Simulation summary

TASK run on orthorhombic LiBa2Sr2Bi3O12 (space group Fmmm) (remark: doubtful) finished: hole effective mass (harmonic mean over directions) = 1.288 m0
r²SCAN run on rhombohedral MgNiO3 (space group R-3) (remark: doubtful) finished: hole effective mass (harmonic mean over directions) = 5.284 m0
SOGGA run on Zr2SiGeO8 (space group I-4m2) finished: hole effective mass (harmonic mean over directions) = 2.713 m0, shear modulus (VRH average) = 92.17 GPa, E_Hill = 241.8 GPa, elastic stiffness constant C11 = 379.8 GPa, elastic stiffness constant C12 = 77.71 GPa, elastic stiffness constant C13 = 147.1 GPa
GGA-PBEsol run on Na5AuBr3Cl (space group Cm) finished: hole effective mass (harmonic mean over directions) = 1.298 m0, E_mix (ref. Na5AuCl4 and Na5AuBr4, both C2/m) = 2.128 meV/atom
GGA-PBEsol run on triclinic Mg2Pb2TeSSe2 (space group P-1) finished: hole effective mass (harmonic mean over directions) = 1.051 m0, E_mix (ref. MgPbSSe and MgPbTeSe, both C2/m) = 27.44 meV/atom
r²SCAN-L run on Hg2SiS4 (space group I-42m) finished: hole effective mass (harmonic mean over directions) = 0.733 m0
rVV10 run on monoclinic Mo3S4Te2 (space group Cm) finished: hole effective mass (harmonic mean over directions) = 0.982 m0, shear modulus (VRH average) = 31.03 GPa, E_Hill = 77.26 GPa, Poisson's ratio νH in the Hill approximation = 0.245
GGA-PBEsol run on monoclinic In2AlGaS4 (space group C2) finished: hole effective mass (harmonic mean over directions) = 0.469 m0, highest zone-center phonon frequency of the computed cell = 455.5 cm-1, E_mix (ref. InAlS2 and InGaS2, both P-1) = 1.722 meV/atom, shear modulus (VRH average) = 10.68 GPa, E_Hill = 27.85 GPa, Poisson's ratio νH in the Hill approximation = 0.304
r²SCAN run on monoclinic BaYCuSe3 (space group P2_1/m) (remark: doubtful) finished: hole effective mass (harmonic mean over directions) = 0.919 m0
HSE06+D3 run on rhombohedral MgS2C2O6F6 (space group R-3) (remark: doubtful) finished: hole effective mass (harmonic mean over directions) = 8.585 m0
DFT-LDA run on monoclinic SnPtS3Se (space group Cm) finished: hole effective mass (harmonic mean over directions) = 0.688 m0
r²SCAN run on CsMgZn3As3 (space group Pmm2) finished: hole effective mass (harmonic mean over directions) = 0.327 m0
GGA-PBEsol run on triclinic Na3Cu3P2S8 (space group P1) (remark: doubtful) finished: hole effective mass (harmonic mean over directions) = 1.260 m0
WC run on SnCd2HgSe4 (space group I-4) finished: hole effective mass (harmonic mean over directions) = 0.718 m0
r²SCAN run on tetragonal FrLiHgSe2 (space group I-4m2) finished: hole effective mass (harmonic mean over directions) = 0.447 m0
r²SCAN+D3(BJ) run on monoclinic HfV2O6 (space group C2/m) finished: hole effective mass (harmonic mean over directions) = 3.081 m0, largest on-site spin moment = 0.787 Bohr magnetons
rev-vdW-DF2 run on monoclinic Ca4Ag4Te4ICl3 (space group Cm) finished: hole effective mass (harmonic mean over directions) = 0.511 m0
r²SCAN run on orthorhombic KRb3Ge2I8 (space group Amm2) finished: hole effective mass (harmonic mean over directions) = 0.130 m0
MS2 run on trigonal Sn3SiO8 (space group P3m1) finished: hole effective mass (harmonic mean over directions) = 3.080 m0
rSCAN run on tetragonal MgCd4S5 (space group I-4m2) finished: hole effective mass (harmonic mean over directions) = 0.461 m0
SCAN run on cubic lithium orthotantalate (space group I-43m) finished: hole effective mass (harmonic mean over directions) = 2.646 m0
DFT-LDA run on trigonal Nb3TeCl7 (space group P-3m1), ultrathin sheet, 2 layers finished: hole effective mass (harmonic mean over directions) = 2.391 m0
DFT-LDA run on triclinic GaPTe2Se2 (space group P1) (remark: doubtful: it relaxed to a cell whose proportions differ from the given one's by over 8%) finished: hole effective mass (harmonic mean over directions) = 0.238 m0
optB88-vdW run on monoclinic WMo4S10 (space group Cm) finished: hole effective mass (harmonic mean over directions) = 0.733 m0
HSEsol run on monoclinic MgTl2SiTe3Se (space group Cm) finished: hole effective mass (harmonic mean over directions) = 0.477 m0
GGA-PBEsol run on orthorhombic BaSn2O3 (space group Imma) finished: hole effective mass (harmonic mean over directions) = 0.338 m0
DFT-LDA run on rhombohedral Ca2SCl2 (space group R-3m) finished: hole effective mass (harmonic mean over directions) = 0.946 m0
optPBE-vdW run on Sn4PtS5Se5 (space group Cm) finished: hole effective mass (harmonic mean over directions) = 0.487 m0
GGA-PBEsol run on rhombohedral BaRa2Al3Si3H3 (space group R3) finished: hole effective mass (harmonic mean over directions) = 0.639 m0, 50th-percentile optical transition energy = 2.597 eV, E_mix (ref. RaAlSiH and BaAlSiH, both P3m1) = 2.152 meV/atom
GGA-PBEsol run on monoclinic BeZnS2 (space group Cm) finished: hole effective mass (harmonic mean over directions) = 0.472 m0, shear modulus (VRH average) = 47.24 GPa, E_Hill = 120.0 GPa, Poisson's ratio νH in the Hill approximation = 0.271, polycrystalline longitudinal sound velocity = 6.569 km/s
r²SCAN run on NaSe (space group P63/mmc) finished: hole effective mass (harmonic mean over directions) = 0.689 m0, shear modulus (VRH average) = 14.06 GPa, E_Hill = 35.58 GPa, elastic stiffness constant C11 = 48.02 GPa, elastic stiffness constant C12 = 22.31 GPa, elastic stiffness constant C13 = 9.80 GPa
TASK run on hexagonal-diamond Ge (space group P63/mmc) finished: hole effective mass (harmonic mean over directions) = 0.072 m0 [lab value: Ge (Fd-3m): hole mass = 0.28 m_e (298 K)]